BLYP gives RuRh₂In (Fm3̄m, #225) (remark: doubtful: it includes the strain energy of another functional's geometry) a ΔH_f of 0.20 eV per atom.
RPA@r2SCAN gives Ti₇Ge (Pm3̄, #200) (remark: doubtful: it includes the strain energy of another functional's geometry) a ΔH_f of -0.10 eV per atom.
DFT-HSE06 gives TiCr₃N₄ (Pm3̄m, #221) (remark: not the ground state) a ΔH_f of -1.01 eV per atom.
revTPSS predicts that K₃ScCl₆ (R3̄, #148) (remark: doubtful: it includes the strain energy of another functional's geometry) has a ΔH_f of -2.12 eV per atom.
PET-OMAD-S (machine-learned potential) gives In₄NP₂As (Pmm2, #25) a ΔH_f of -0.05 eV per atom.
DFT-PBEsol predicts that CaMgSi (P4/nmm, #129) has a ΔH_f of -0.43 eV per atom.
MACE-MPA-0 (machine-learned potential) gives TiB (I4₁/amd, #141) a ΔH_f of -0.86 eV per atom. Measurements on TiB (Pnma) find a formation enthalpy of -160.25 kJ/mol (298 K).
r2SCAN+D4 predicts that Cs₃TeO₃F₃ (R3, #146) has a ΔH_f of -2.17 eV per atom.
DFT-PBEsol gives Zn6S2TeSe3 (P1) a ΔH_f of -0.66 eV per atom.
PET-OMat-S (machine-learned potential) predicts that AcTlSe2 (R-3m) has a ΔH_f of -1.45 eV per atom.
LAK gives La2BCl (R-3m) a ΔH_f of -1.10 eV per atom.
DFT (LDA) gives Ti₂TaW₃ (P3m1, #156) (remark: doubtful: it includes the strain energy of another functional's geometry) a ΔH_f of -0.05 eV per atom.
DFT (LDA) predicts that KIrSe₂ (P3̄m1, #164) has a ΔH_f of -0.67 eV per atom.
DFT-r2SCAN predicts that Ag₂TlGaO₄ (P3̄m1, #164) has a ΔH_f of -0.90 eV per atom.
DFT-PBEsol predicts that PbSeS (Pmn2₁, #31) has a ΔH_f of -0.25 eV per atom.
OFR2 gives SrCa₂Si (P4/mmm, #123) a ΔH_f of -0.16 eV per atom.